{"formula": "Zn3SSe2(11-20) surface", "sg": "P3m1, #156", "case": "6.0 Å film", "xc": "GGA-PBE", "nearest-neighbor distance averaged over all atoms [Å]": 2.369, "vertical distance between the film's topmost and bottommost nuclei [Å]": 4.382, "minimum interatomic distance [Å]": 2.281}
{"formula": "rutile stannic oxide", "sg": "P4_2/mnm, #136", "case": "neutral O monovacancy, 24-atom cell", "xc": "GGA-PBE", "average outward breathing displacement of the defect's nearest neighbours [Å]": -0.045, "greatest distance moved by any host atom [Å]": 0.075}
{"formula": "NiSi2 (nickel disilicide)", "sg": "Fm-3m, #225", "case": "(110) face, 13.5 Å film", "xc": "r²SCAN", "work function [eV]": 4.7, "expt.": "NiSi2 (Fm-3m): work function = 5.03 eV"}
{"formula": "CrMo3N4(11-20) surface", "sg": "P-6m2, #187", "case": "4.2 Å film", "xc": "r²SCAN", "remark": "doubtful", "work function [eV]": 4.1}
{"formula": "CaSrAsI", "sg": "Pmm2, #25", "case": "neutral Sr monovacancy, 32-atom cell, from the pure elements", "xc": "GGA-PBEsol", "defect formation enthalpy ΔHf [eV]": 2.5}
{"formula": "Au2LaSi2", "sg": "I4/mmm, #139", "xc": "GGA-PBE", "mean density of states in a window of roughly ±0.4 eV centred on EF [states/eV per atom]": 0.291}
{"formula": "GaInAlPSb2", "sg": "P2_1, #4", "xc": "DFT-LDA", "calculated energy gap between occupied and unoccupied states [eV]": 0.179}
{"formula": "hcp Co", "sg": "P63/mmc", "case": "Ag substituting for Co, under -1.2% of biaxial strain in the (0001) plane, 4.17% Ag", "xc": "GGA-PBEsol", "mean density of states in a window of roughly ±0.4 eV centred on EF [states/eV per atom]": 0.992, "spin polarization P close to the Fermi level [%]": -48.35, "net spin magnetic moment per cell [μ_B]": 35.9, "maximum atom-resolved spin moment [μ_B]": 1.575}
{"formula": "beta-Ge3N4", "sg": "P63/m", "case": "(0001) surface, 7.8 Å film", "xc": "PBE0@PBE", "E_vac − E_CBM [eV]": 4.7}
{"formula": "CsSrBr3", "sg": "Pnma", "case": "(100) surface, 12.6 Å film", "xc": "HSE06@PBE", "calculated bandgap [eV]": 5.3}
{"formula": "LiBeAs", "sg": "P4/nmm", "case": "(100) surface, 5.6 Å film", "xc": "PET-MAD-S 1.6+D3(BJ) (machine-learned potential)", "specific surface energy [J/m²]": 0.9}
{"formula": "orthorhombic lead dichloride(010) surface", "case": "4.5 Å film", "xc": "GGA-PBEsol", "nearest-neighbor distance averaged over all atoms [Å]": 2.774, "vertical distance between the film's topmost and bottommost nuclei [Å]": 2.959, "minimum interatomic distance [Å]": 2.760}